Calculated properties

Task: estimate the the study of doping limits (r2SCAN, against HSE06's band edges) result for YAl<sub>7</sub>N<sub>8</sub> (Cm).
Answer: depth of the n-type pinning level below the bottom of the conduction band -0.07 eV and p-type pinning level E<sub>pin</sub> − E<sub>VBM</sub> 0.69 eV

Q: What does r2SCAN meta-GGA give for Al<sub>2</sub>Ge<sub>2</sub>O<sub>7</sub> (C2/c)?
A: The formation enthalpy is -2.47 eV atom⁻¹.

Task: estimate the derived from a search for surface states (r2SCAN) result for tetragonal zircon BiVO4 (I41/amd).
Answer: fraction of the bulk semilocal band gap retained at the surface 96 %

Task: estimate the r2SCAN meta-GGA result for a (110) slab of L21 Co<sub>2</sub>TaGa (remark: on (110), with the saddle 0.43 eV below the gas).
Answer: r2SCAN H<sub>2</sub>(g) dissociative chemisorption barrier 0 eV

Task: estimate the r2SCAN meta-GGA result for the (105) surface of ScZr4N5 (Immm).
Answer: electron work function 2.06 eV

Q: What does RPBE give for PbTe<sub>3</sub> (P4/mmm) (compare: mixture)?
A: The GGA-RPBE atomic volume is 35.33 A^3/atom and the E<sub>form</sub> (GGA-RPBE) is -0.131 eV atom⁻¹.

Q: What does r2SCAN meta-GGA give for Ta4Fe3 (P6/mmm)?
A: The bulk elastic modulus is 199 GPa.

Task: estimate the r2SCAN meta-GGA result for a (210) slab of YPtZn (Pnma).
Answer: specific surface energy 1.16 J/m2